First-principles data

Q: What does ωB97X-D3(BJ) give for gaseous tBuNHNH2⁺ (doublet, cation of: tert-butylhydrazine)?
A: The Hirshfeld spin population on the C atom that bears no H is 0.02, the Hirshfeld spin population on the NH group is 0.50 and the Hirshfeld spin population on the NH2 group is 0.42.